Simulation summary

Formula & Symmetry & lab value & Method & Remark & Formation energy [eV/atom] \\
\hline
ordered Cd₀.₆Hg₀.₂Mg₀.₁Zn₀.₁Te & #6 & - & PET-MAD-S 1.6 (machine-learned potential) & - & -0.55 \\
LaCu4Ni & Cmmm & LaCu4Ni (P6/mmm): formation enthalpy -93.3 kJ/mol (298 K) & optB86b-vdW & - & -0.20 \\
K2HCl & R-3m & - & GGA-PBE & - & -1.09 \\
Al₆P₂SbAs₃ & #8 & - & GGA-PBE & - & -0.45 \\
YInSc2Al2N6 & C2 & - & MACE-MPA-0+D3(BJ) (machine-learned potential) & - & -1.33 \\
Cd2Hg5Te7 & R3m & - & PET-OMat-S (machine-learned potential) & - & -0.24 \\
rhombohedral Sb₂Se₃ & #166 & Sb2Se3 (Pnma): formation enthalpy -127.7 kJ/mol (298 K) & PBE+D4 & - & -0.27 \\
Cd6Te5Se & Cm & - & PET-OMat-S (machine-learned potential) & - & -0.48 \\
Ge2BiSbTe4Se & Cm & - & SevenNet-0 (machine-learned potential) & - & -0.16 \\
ordered In₀.₅Sc₀.₂₅Al₀.₂₅N & #10 & - & PET-OMat-S+D3(BJ) (machine-learned potential) & - & -0.70 \\
ordered LaPd₂As₁.₅P₀.₅ & #38 & - & GGA-PBE & doubtful: it includes the strain energy of another functional's geometry & -0.91 \\
CdCaF₄ & #59 & - & GGA-PBE & - & -3.05 \\
SnCs₂Br₃I₃ & #42 & - & GGA-PBE & doubtful: it includes the strain energy of another functional's geometry & -1.17 \\
ordered La₂Hf₀.₅Ti₁.₅O₇ & #166 & - & r²SCAN & doubtful: it includes the strain energy of another functional's geometry & -3.72 \\
In₄As₂NSb & #6 & - & GGA-PBE & - & 0.01 \\
In3GaP3As & Cm & - & r²SCAN & doubtful: it includes the strain energy of another functional's geometry & -0.39 \\
Si₂C & #6 & - & GGA-PBEsol & - & 0.40 \\
ordered Sb₂Se₁.₅Te₀.₅S & #8 & - & PBEsol+D3 & - & -0.30 \\
Sn₂Si₅C₅ & #8 & - & optB88-vdW & doubtful: it includes the strain energy of another functional's geometry & 0.65 \\
SiAl₂ & #164 & - & r²SCAN & doubtful: it includes the strain energy of another functional's geometry & 0.21 \\
ordered ZnSn₀.₅Si₀.₅O₃ & #8 & - & PBE+rVV10L & doubtful: it includes the strain energy of another functional's geometry & -1.78 \\
CoTi₅ & #166 & - & GGA-PBE & - & -0.10 \\
BiRbO₂ & #15 & - & r2SCAN+D3(BJ) & - & -1.50 \\
CoMnGe₂ & #12 & - & vdW-DF-cx & doubtful: it includes the strain energy of another functional's geometry & -0.23 \\
BiGaSr₆O₂ & #123 & - & SevenNet-l3i5 (machine-learned potential) & - & -1.44 \\
PdNiSi2 & Pmn21 & - & PET-OMat-S (machine-learned potential) & - & -0.45 \\
NiRu₂Si₆ & #71 & - & SevenNet-l3i5 (machine-learned potential) & doubtful: it relaxed to a cell whose proportions differ from the given one's by over 8% & -0.42 \\
BiNaSe₂ & #227 & - & GGA-PBE & - & -0.73 \\
A15 V3As & Pm-3n & - & rev-vdW-DF2 & doubtful: it includes the strain energy of another functional's geometry & -0.43 \\
ordered AlAs₀.₅Sb₀.₅ & #160 & - & GGA-PBE & doubtful: it includes the strain energy of another functional's geometry & -0.29 \\
SnSi4C2Ge3 & Cm & - & r²SCAN & doubtful: it includes the strain energy of another functional's geometry & 0.22 \\
B₃As₂N & #36 & - & GGA-PBEsol & - & -0.14 \\